First-principles data

Q: What does PBEsol give for the band of the bend of OH bonded to two Hf (the 3rd highest in wavenumber of 3 such; one mode per cell) at the reacting site before the step O-H* + O-HfCl3* → (O)2HfCl2* + HCl (earlier: HfCl4 binds at O-H and loses Cl as HCl) on hydroxylated (-111)-oriented monoclinic HfO2 surface with 2.3 × 10¹⁴ terminal and 2.3 × 10¹⁴ bridging OH per cm² (1.3 nm² cell) (remark: not checked against measurements)?
A: The surface-normal component of the infrared intensity per cell is 67 km/mol.